{"compound": "rock-salt YSe", "space_group": "Fm3̄m", "system": "pressure: 1 GPa", "method": "PW91", "density of states within about 0.2 eV of the Fermi energy [states/eV per atom]": 0.512, "mean carrier speed at the Fermi energy [10⁵ m/s]": 8.223}
{"compound": "Ag₂MnSiO₄", "space_group": "P3̄m1", "system": "under biaxial strain of +4.5% in the (0001) plane", "method": "PBE+D3(BJ)", "density of states within about 0.2 eV of the Fermi energy [states/eV per atom]": 0.244, "spin polarisation near the Fermi level [%]": -62.39, "largest on-site spin moment [μB]": 2.658, "⟨σ_∥⟩ (tension positive) [GPa]": 13.37}